First-principles data

r2SCAN molecular dynamics predicts that one impact of a neutral 50 eV Ar atom on clean (100) surface of MgO (normal incidence, on a line 1.09 Å from O and 1.11 Å from Mg, both at the top, slab at 0 K, depth measured down from the highest host atom, negative above it) (remark: the total energy wasn't well conserved; one trajectory, not a mean) has a projectile kinetic energy at 0.8 fs of 50.04 eV, a projectile kinetic energy at 5 fs of 50.05 eV, a projectile kinetic energy at 9.2 fs of 49.85 eV, a projectile kinetic energy at 13.4 fs of 48.25 eV, a projectile kinetic energy at 17.8 fs of 39.56 eV and a projectile kinetic energy at 21.9 fs of 22.53 eV.
r2SCAN molecular dynamics predicts that one impact of a neutral 25 eV O atom on bare Ru(0001) slab (incident perpendicular to a 0 K slab, targeted 0.1 Å from the uppermost Ru atom, undeflected path passing 0.10 Å from a top Ru atom and 1.48 Å from one 2.0 Å below the top, depths positive below and negative above the uppermost host atom) (remark: the pseudopotentials make the closest collision's repulsion too high; one trajectory, not a mean) has a projectile kinetic energy at 22.3 fs of 15.17 eV.
r2SCAN molecular dynamics predicts that one impact of a neutral 25 eV Ar atom on β-Si3N4 (0001) face with 6.0 NH2/nm² plus 6.0 NH/nm², after 6.0/nm² of the NH2 were swapped for F (perpendicular impact on a slab at 0 K, lateral offsets of 0.14 Å from H lying 0.7 Å above the uppermost host atom and 0.53 Å from N lying 0.2 Å below it, depth positive below that atom) (remark: the total energy wasn't well conserved; one trajectory, not a mean) has a projectile kinetic energy at 1.2 fs of 25.03 eV, a projectile kinetic energy at 7.1 fs of 24.96 eV, a projectile kinetic energy at 13 fs of 23.99 eV, a projectile kinetic energy at 20 fs of 17.39 eV, a projectile kinetic energy at 27.8 fs of 7.86 eV and a projectile kinetic energy at 28.5 fs of 7.14 eV.
r2SCAN molecular dynamics gives one impact of a neutral 50 eV Ar atom on low-quartz SiO2(0001) with 9.7 geminal silanols per square nanometre, in which 9.7 OH per square nanometre have been exchanged for F (at normal incidence onto a 0 K slab, aimed 0.1 Å from the highest Si, flight line 0.91 Å from F (1.3 Å above the top) and 0.10 Å from Si (at the top), depth below the top host atom, heights above it negative) (remark: one trajectory, not a mean) a projectile kinetic energy at 0.8 fs of 50.00 eV, a projectile kinetic energy at 5 fs of 49.87 eV, a projectile kinetic energy at 9.2 fs of 48.41 eV, a projectile kinetic energy at 13.4 fs of 40.38 eV, a projectile kinetic energy at 19 fs of 25.91 eV and a projectile kinetic energy at 24.9 fs of 12.33 eV.
r2SCAN molecular dynamics predicts that one impact of a neutral 25 eV F atom on freestanding 1LG (incident along the normal, aimed at a point 0.1 Å from the highest C atom, on a line that passes 0.10 Å from C at the top and 1.36 Å from C at the top, slab at 0 K, depths below the host's highest atom, negative above it) (remark: one trajectory, not a mean) has a projectile kinetic energy at 0.6 fs of 26.30 eV, a projectile kinetic energy at 4.4 fs of 26.52 eV, a projectile kinetic energy at 8.2 fs of 26.15 eV, a projectile kinetic energy at 12.7 fs of 14.51 eV, a projectile kinetic energy at 13.9 fs of 5.71 eV and a projectile kinetic energy at 34.8 fs of 0.61 eV.
r2SCAN molecular dynamics gives one impact of a neutral 25 eV Br atom on p(2×2) asymmetric-dimer model of clean Si(100) (incident perpendicular to a 0 K slab, targeted 0.1 Å from the uppermost Si atom, undeflected path passing 0.10 Å from a top Si atom and 1.82 Å from one 1.4 Å below the top, depths positive below and negative above the uppermost host atom) (remark: one trajectory, not a mean) a projectile kinetic energy at 66.2 fs of 4.86 eV, a projectile kinetic energy at 102.8 fs of 4.10 eV, a projectile kinetic energy at 210.7 fs of 0.47 eV, a projectile kinetic energy at 314 fs of 1.34 eV and a projectile kinetic energy at 395 fs of 0.55 eV.
r2SCAN molecular dynamics predicts that one impact of a neutral 50 eV Ar atom on rearranged form of amorphous Al2O3 with F (incident along the normal, aimed at a point 0.1 Å from the highest Al atom, on a line that passes 0.84 Å from F 1.3 Å above the top and 0.10 Å from Al at the top, slab at 0 K, depths below the host's highest atom, negative above it) (remark: one trajectory, not a mean; a learned potential made the glass) has a projectile kinetic energy at 36.5 fs of 4.19 eV, a projectile kinetic energy at 51.8 fs of 3.13 eV, a projectile kinetic energy at 70.7 fs of 1.44 eV, a projectile kinetic energy at 116 fs of 1.77 eV and a projectile kinetic energy at 138 fs of 1.75 eV.
r2SCAN molecular dynamics predicts that one impact of a neutral 25 eV Ar atom on aminated monoclinic HfO2(001) with 3.8 bridging NH2 and 3.8 bridging OH per nm² (normal incidence, aimed 0.1 Å from the highest Hf atom, on a line passing 1.90 Å from H 1.2 Å above the top and 1.82 Å from N 0.4 Å above the top, slab at 0 K, depth measured below the host's highest atom, negative above it) (remark: one trajectory, not a mean) has a projectile kinetic energy at 1.2 fs of 25.02 eV, a projectile kinetic energy at 7.1 fs of 24.96 eV, a projectile kinetic energy at 13 fs of 24.47 eV, a projectile kinetic energy at 19 fs of 22.71 eV, a projectile kinetic energy at 25.1 fs of 16.92 eV and a projectile kinetic energy at 32 fs of 2.40 eV.